First-principles data

crystal  symmetry  theory  cell volume per atom [Å³/atom]
tetragonal tungsten rhenium oxide WReO6  P4/mbm  PET-OMAD-S (machine-learned potential)  13.3